Compound & Symmetry & System & Functional & Remark & Result \\
\hline
low-density non-crystalline InGaZnO$_{4}$ (mass density 4.75 g/cm³) & - & O atom (bonded to 1 In and 2 Ga; 3.91 Å from the defect) at an O vacancy holding one H (charge +1; as H on metal; the missing O was bonded to 2 In and 1 Ga; nearest metals Ga at 1.7 Å, In at 2.1 Å, Zn at 3.3 Å, In at 3.4 Å and In at 3.6 Å) & r2SCAN & such values missed their lab check; a learned potential made the glass; includes a lasting rearrangement of the glass & NQCC C_Q for ¹⁷O 3.89 MHz; η (EFG) 0.25 \\
pristine Mo(110) & - & bis(tert-butylimido)bis(dimethylamido)molybdenum adsorbed on a full inhibitor layer of aniline (bound by aniline → C6H6N* + ½ H2; 2.6 per nm²), less one molecule per cell,, 1.54 nm² cell & r²SCAN+rVV10 & not checked against measurements & energy change on adsorption of the intact molecule (negative if bound) -1.15 eV \\
gaseous SnMe3F & - & name: fluorotrimethyltin & CCSD(T)//ωB97X-D3(BJ) & not checked against measurements; the ion is at best metastable & vertical photodetachment energy of the anion 1.50 eV \\
KAu$_{4}$In$_{6}$ & P$\bar{6}$m2, No. 187 & r2SCAN structure & HSE06 + Boltzmann transport with a constant mean free path & the same calculation in r2SCAN missed its lab check & apparent carrier concentration from the magnitude of the mean Hall coefficient at 295 K 1.39 ×10²² cm⁻³; Hall mobility μ$_{H}$ at 295 K per nanometer of mean free path 2.55 cm² V⁻¹ s⁻¹ \\
gaseous HfCpF & - & name: (cyclopentadienyl)fluorohafnium & ωB97M-V//ωB97X-D3(BJ) & not checked against measurements; spin-contaminated & ionization energy (adiabatic) 6.53 eV; vertical electron affinity 0.50 eV; adiabatic electron affinity 0.53 eV; vertical photodetachment energy of the anion 0.56 eV \\
H-covered Si(001)-2×1, strained by −1.5% in its plane & - & reaction H(g) + H* → H2(g) (abstraction by a radical) at a surface Si atom, 2.29 nm² cell & ωB97M-V//r²SCAN+rVV10 & not checked against measurements & reaction energy after desorption of the gaseous product, relative to the separated reactants -0.98 eV; energy of reaction from isolated reactants to adsorbed products, before any product desorbs -1.01 eV; E$_{des}$ (product) 0.03 eV \\
N$_{2}$O on clean TiN(100) & - & coverage 0.86 per nm², reacted: split into N2 (on Ti) and O (on Ti), 1 N-O bond opened & rev-vdW-DF2 & the same calculation in r2SCAN+rVV10 missed its lab check; other products may be lower & ΔE$_{ads}$, reactive, from the gas phase (exothermic < 0) -3.81 eV \\
B_Rh defect 0.2 Å beneath the Al/Rh-terminated (110) surface of RhAl & - & - & rev-vdW-DF2 & - & z(B) − z(top atoms of clean surface) -0.42 Å; B off-centering distance 0.59 Å; distance from the boron atom to its nearest rhodium neighbor 2.16 Å; distance from the boron atom to its nearest aluminum neighbor 2.21 Å; AIM atomic charge q_B -0.98 e; max. host atom displacement 0.31 Å \\
amorphous In-Ga-Zn oxide (In:Ga:Zn = 2:1:1) & - & O atom (bonded to 1 In, 1 Ga and 1 Zn at 1.89 to 2.12 Å), defect-free, quenched sample 3 & r²SCAN with semicore states & such values missed their lab check; a learned potential made the glass & NQCC C_Q for ¹⁷O 6.54 MHz \\
Cu & Fm-3m & Si-C pair (Si on Cu's site and interstitial C), 108-site supercell, 3.29 Å apart, sharing 3 host neighbours, C beside 6 Cu & r2SCAN & - & change in relaxation volume upon pair formation 0.1 Å³; largest displacement among the host lattice atoms 0.15 Å; QTAIM atomic charge q(Si) 0.11 e; shortest silicon-copper distance 2.47 Å; off-center displacement of Si 0.10 Å; QTAIM atomic charge q(C) -0.94 e \\
cobalt at the coincidence-lattice interface of copper (111) with the (0001) face of β-phase Si$_{3}$N$_{4}$ & - & one solute atom per 0.50 nm², matched at 9:1 surface cells, rotated by 0°, Si3N4 strained by -0.3% and -0.3% & r2SCAN & not checked against measurements; an idealized interface, with no sites tried inside the Si3N4; the conductor would break within itself first; the fracture surfaces are metastable & free-surface segregation energy of a solute from a substitutional site in bulk Cu to the Cu fracture surface (negative if bound) 0.02 eV \\
diamond (C) & - & H$_\text{i}$ defect, neutral, 1 unpaired electron, 1e20 defects/cm³, 300 K, relaxation-time approximation & r²SCAN + T-matrix and Boltzmann transport & this method missed its lab check; leaves out scattering by the defect's spin or reorientation & upper cutoff frequency for 50% of the cumulative phonon thermal conductivity 8.5 THz; phonon MFP Λ at κ$_{cum}$/κ$_{L}$ = 50% 870 nm \\